First-principles data

trigonal Mo5Se6Cl6 [P31m] | r²SCAN+rVV10 | formation energy -0.98 eV/atom
orthorhombic Ru2SrGeB [F222] | PBE | formation energy -0.34 eV/atom
monoclinic ScHF4 [C2/m] | r2SCAN | formation energy -3.36 eV/atom
cubic InLiO2 [Fd-3m] | r2SCAN | formation energy -1.93 eV/atom
tetragonal Al5Pt8Pd2Sc5 [I4/m] | PBE | formation energy -1.08 eV/atom
hexagonal AlCaLiF6 [P6322] | r2SCAN | formation energy -3.86 eV/atom
SiB3 [P2/m] | r2SCAN | formation energy -0.04 eV/atom
cubic PtCaB [P213] | PBE | formation energy -0.61 eV/atom
monoclinic LiAlC2N4 [C2/c] | r2SCAN | formation energy -0.64 eV/atom
monoclinic PtCs4CN2 [C2/m] | r2SCAN | formation energy -0.39 eV/atom
epsilon-NbN | r2SCAN | formation energy -1.09 eV/atom [experiment: NbN (hexagonal): formation enthalpy = -56.8 kcal/mol]
orthorhombic Pt2Nb [Cmcm], spin-paired calculation | PBE | formation energy -0.69 eV/atom